Simulation summary

Compound	Space group	Case	Method	Remark	Surface energy per unit area [J m⁻²]
MgNbPt2	P4/mmm, No. 123	(110) face, 6.1 Å film	r2SCAN meta-GGA	-	1.98
CrIr	P4/mmm, No. 123	(101) face, 10.7 Å film	vdW-DF	doubtful: it includes the strain energy of another functional's geometry	2.34
Nb2TiC3	C2/m	(010) surface, 14.0 Å film	HSE06 hybrid DFT	doubtful: it includes the strain energy of another functional's geometry	3.55
potassium hexachloroniobate(IV) (K2NbCl6)	P-3m1, No. 164	(0001) face, 11.3 Å film	r2SCAN meta-GGA	-	0.06
KBiTe2	R-3m, No. 166	(10-10) face, 3.9 Å film	HSE06 hybrid DFT	doubtful: it includes the strain energy of another functional's geometry	0.34
GeSb2Se2Te2	R-3m	(10-11) surface, 3.5 Å film	r2SCAN meta-GGA	-	0.34
Sr6SiSn2	P-62m, No. 189	(10-10) face, 22.4 Å film	DFT (PBEsol)	-	0.65
CsGeTaS5	P-1	(100) surface, 13.2 Å film	DFT-LDA	doubtful: it includes the strain energy of another functional's geometry	0.33
Mg2Ga	P-62m, No. 189	(10-10) face, 4.7 Å film	r2SCAN meta-GGA	-	0.75
V2AuS4	Imm2	(110) surface, 9.2 Å film	rMS-RPBEl	doubtful: it includes the strain energy of another functional's geometry	0.78
Y8FeGa2	C2/m, No. 12	(110) face, 9.5 Å film	r2SCAN meta-GGA	-	1.02
Ba2TaS2Se2	I4/mmm	(100) surface, 11.9 Å film	PET-MAD-S 1.6 (machine-learned potential)	-	0.59
AgSnCl3	R-3	(10-10) surface, 4.1 Å film	DFT (PBEsol)	-	0.07
defect wurtzite HC2N3	-	(110) face, 11.6 Å film	r2SCAN meta-GGA	-	0.32
rutile-type chromium dioxide	-	(100) face, 4.4 Å film	r2SCAN meta-GGA	-	1.25
HfTi2Al4	I4/mmm, No. 139	(101) face, 16.6 Å film	r2SCAN meta-GGA	-	1.86